1. a-InGaZnO (In:Ga:Zn = 2:2:1), O atom (bonded to 3 In and 1 Ga; to 2 In and 1 Ga without the defect; 3.49 Å from the defect) at interstitial H (charge +1; as a hydroxyl; nearest metals Zn at 2.3 Å, In at 2.5 Å, Zn at 2.6 Å, In at 2.6 Å and In at 2.8 Å): HSE06 on r2SCAN geometries (remark: such values missed their lab check; a learned potential made the glass) quadrupole coupling C_Q of ¹⁷O -3.70 MHz
2. InGaZnO<sub>4</sub> (amorphous, low density, 4.75 g/cm³), O atom (bonded to 1 In, 1 Ga and 1 Zn at 1.87 to 2.09 Å), defect-free quenched configuration #2: LAK on r2SCAN geometries (remark: such values missed their lab check; a learned potential made the glass) quadrupole coupling C_Q of ¹⁷O 4.83 MHz
3. a-InGaZnO (In:Ga:Zn = 4:2:3), O atom (bonded to 2 In, 1 Ga and 1 Zn; 3.96 Å from the defect) at an O vacancy holding one H (charge +1; as H on metal; the missing O was bonded to 2 In and 1 Zn; nearest metals In at 2.0 Å, Zn at 2.1 Å, In at 2.1 Å, Ga at 3.5 Å and In at 3.5 Å): HSE06 on r2SCAN geometries (remark: such values missed their lab check; a learned potential made the glass) quadrupole coupling C_Q of ¹⁷O -2.11 MHz
4. a-InGaZnO (In:Ga:Zn = 2:1:1), O atom (bonded to 3 In; 3.98 Å from the defect) at an O vacancy holding one H (charge +1; as H on metal; the missing O was bonded to 1 In, 1 Ga and 1 Zn; nearest metals Ga at 1.7 Å, Zn at 2.1 Å, In at 2.1 Å, In at 3.6 Å and In at 3.8 Å): LAK on r2SCAN geometries (remark: such values missed their lab check; a learned potential made the glass) quadrupole coupling C_Q of ¹⁷O 5.34 MHz